Computed values

compound & space group & functional & shear modulus (Hill average) [GPa] & Young's modulus (Hill average) [GPa] & Poisson's ratio (Hill average) & longitudinal speed of sound in a polycrystal [km/s] & transverse speed of sound in a polycrystal [km/s] & elastic Debye temperature [K] \\
\hline
tantalum tungsten molybdenum carbide Ta$_{2}$WMoC$_{4}$ & No. 25 & MACE-MPA-0 (machine-learned potential) & 147.3 & 389.9 & 0.324 & 6.538 & 3.338 & 503.2 \\